DFT results

At the RS-DDH level, spinel zinc gallate (Fd$\bar{3}$m, #227) (-0.8% strain applied along the [001] axis) shows a computed VBM–CBM gap of 4.95 eV.